Q: What does HSE06 give for Ca on Al's site in InAl7N8 (space group Cm) (an ordered alloy, on the 2a site with 4 N neighbours at a mean 1.91 Å) (remark: not checked against measurements)?
A: The zero phonon line (electron capture at charge 0) is 3.70 eV, the relaxation energy (electron capture at charge 0) is 0.68 eV, the mean phonon energy (electron capture at charge 0) is 68 meV, the lower bound on the Huang Rhys factor (electron capture at charge 0) is 10.0, the classical barrier to nonradiative capture (electron capture at charge 0) is 3.33 eV and the emission peak if radiative (electron capture at charge 0) is 3.01 eV.

Task: estimate the HSE06 result for interstitial Ti in cubic Y2O3 (remark: a lower state may be missing; this method missed its lab check on levels).
Answer: zero phonon line (hole capture at charge +2) 3.01 eV, relaxation energy (hole capture at charge +2) 1.22 eV, mean phonon energy (hole capture at charge +2) 56 meV, lower bound on the Huang Rhys factor (hole capture at charge +2) 21.6, classical barrier to nonradiative capture (hole capture at charge +2) 0.65 eV and emission peak if radiative (hole capture at charge +2) 1.79 eV

Q: What does HSE06 give for substitutional Hf on the Ga site in ordered Ga0.125Al0.875N (space group Cm, no. 8) (an ordered alloy) (remark: this method missed its lab check on levels)?
A: The zero phonon line (hole capture at charge 0) is 4.82 eV, the relaxation energy (hole capture at charge 0) is 1.07 eV, the mean phonon energy (hole capture at charge 0) is 74 meV, the lower bound on the Huang Rhys factor (hole capture at charge 0) is 14.4, the classical barrier to nonradiative capture (hole capture at charge 0) is 3.30 eV and the emission peak if radiative (hole capture at charge 0) is 3.75 eV.

Q: What does DD-RSH-CAM give for Ti on Mg's site in MgZn7Se8 (space group F-43m) (an ordered alloy) (remark: this method missed its lab check on levels)?
A: The zero phonon line (hole capture at charge 0) is 1.71 eV, the relaxation energy (hole capture at charge 0) is 0.41 eV, the mean phonon energy (hole capture at charge 0) is 26 meV, the lower bound on the Huang Rhys factor (hole capture at charge 0) is 16.0, the classical barrier to nonradiative capture (hole capture at charge 0) is 1.03 eV and the emission peak if radiative (hole capture at charge 0) is 1.30 eV.

Task: estimate the DD-RSH-CAM result for Ca on Si's site in α-Si3N4 (space group P31c) (on the 6c site with 4 N neighbours at a mean 1.74 Å).
Answer: zero phonon line (electron capture at charge -1) 3.73 eV, relaxation energy (electron capture at charge -1) 1.04 eV, mean phonon energy (electron capture at charge -1) 92 meV, lower bound on the Huang Rhys factor (electron capture at charge -1) 11.3, classical barrier to nonradiative capture (electron capture at charge -1) 1.75 eV and emission peak if radiative (electron capture at charge -1) 2.69 eV

Task: estimate the DD-RSH-CAM result for substitutional B on the S site in 2H-WS2 (remark: not converged with the cell's size).
Answer: zero phonon line (electron capture at charge 0) 1.40 eV, relaxation energy (electron capture at charge 0) 0.05 eV, emission peak if radiative (electron capture at charge 0) 1.35 eV and emission width at 300 K (electron capture at charge 0) 0.12 eV

Q: What does r2SCAN with HSE06 band edges give for As on O's site in wurtzite BeO (space group P63mc) (remark: this method missed its lab check on levels)?
A: The zero phonon line (hole capture at charge -1) is 4.82 eV, the relaxation energy (hole capture at charge -1) is 1.12 eV, the mean phonon energy (hole capture at charge -1) is 111 meV, the lower bound on the Huang Rhys factor (hole capture at charge -1) is 10.2, the classical barrier to nonradiative capture (hole capture at charge -1) is 3.05 eV and the emission width at 300 K (hole capture at charge -1) is 0.84 eV.

Task: estimate the DD-RSH-CAM result for substitutional Ge on the Mg site in rutile MgF2.
Answer: zero phonon line (hole capture at charge -1) 11.90 eV, relaxation energy (hole capture at charge -1) 2.26 eV, mean phonon energy (hole capture at charge -1) 45 meV, lower bound on the Huang Rhys factor (hole capture at charge -1) 50.0, classical barrier to nonradiative capture (hole capture at charge -1) 10.29 eV and emission peak if radiative (hole capture at charge -1) 9.64 eV